First-principles data

crystal & symmetry & system & lab value & method & WF [eV] \\
\hline
(0001)-oriented Bi3PtSr5 surface & P6_3/mcm, No. 193 & - & - & r2SCAN+rVV10 & 3.16 \\
(0001)-oriented Au2C2Hf3 surface & R-3m, No. 166 & - & - & DFT-r2SCAN & 3.44 \\
(111)-oriented Pd13Si2 surface & P-1, No. 2 & - & - & DFT-r2SCAN & 4.81 \\
ZrAl2Sn & I4/mmm & (110) surface & - & DFT-r2SCAN & 4.16 \\
(100)-oriented Mo3Zn surface & Pm-3n, No. 223 & - & - & DFT-r2SCAN & 4.24 \\
(20-25)-oriented Cu3GaMg2 surface & R-3m, No. 166 & - & - & DFT-r2SCAN & 3.86 \\
(10-12)-oriented Ge3La3Th2 surface & P6_3/mcm, No. 193 & - & - & DFT-r2SCAN & 3.02 \\
(001)-oriented Ru2Si2Sm surface & I4/mmm, No. 139 & - & - & DFT-r2SCAN & 2.29 \\
(210)-oriented CLa3Sb surface & Pm-3m, No. 221 & - & - & r2SCAN+rVV10 & 2.62 \\
RhHg2 & P4/mmm & (111) surface & - & r2SCAN+rVV10 & 4.51 \\
(109)-oriented Ag6Al2Zr surface & I4/mmm, No. 139 & - & - & DFT-PBEsol & 4.49 \\
Mn2FeCo5Sn2 & I4/mmm & (001) surface & - & DFT-r2SCAN & 4.35 \\
(01-12)-oriented N2TeZr2 surface & P-3m1, No. 164 & - & - & DFT-r2SCAN & 4.72 \\
(331)-oriented face-centered cubic Pt surface & - & - & work function = 5.12 eV ((331) face, relative to total-emission value 5.32 eV, field emission) & DFT-r2SCAN & 5.41 \\
Fe5Pt4Au & P4/nmm & (001) surface & - & DFT-r2SCAN & 4.60 \\
Ir2Zn2Al & I4/mmm & (001) surface & - & DFT-r2SCAN & 3.44 \\
(001)-oriented LuRu2Si2 surface & I4/mmm, No. 139 & - & - & DFT-r2SCAN & 2.69 \\
(001)-oriented Ag2AlZr2 surface & I4/mmm, No. 139 & - & - & DFT-r2SCAN & 3.52 \\
(110)-oriented B2Ru2Sc surface & Fddd, No. 70 & - & - & DFT-r2SCAN & 4.98 \\
(110)-oriented CMoNZr2 surface & P4/nmm, No. 129 & - & - & DFT-r2SCAN & 3.59 \\
(100)-oriented HfN3Ti2 surface & C2/m, No. 12 & - & - & DFT-r2SCAN & 2.35 \\
(01-15)-oriented Al3Ca surface & R-3m, No. 166 & - & - & DFT-r2SCAN & 3.42 \\
(0001)-oriented C3Ge2Ta4 surface & P-3m1, No. 164 & - & - & DFT-r2SCAN & 5.51 \\
(100)-oriented In4Pt2Y5 surface & Pbam, No. 55 & - & - & DFT-r2SCAN & 3.46 \\